Computed values

| Compound | Space group | Theory | Result |
|---|---|---|---|
| GaMoB | Cmmm | r²SCAN | calculated bandgap energy 0.0 eV |
| PtNa2I6 | P-31m | HSE06 | calculated min. direct gap 1.55 eV |